We ran r2SCAN+D3(BJ) on C6Br8O4 (space group P-1) (at 3 GPa) and found that its electron effective mass is 3.95 electron masses.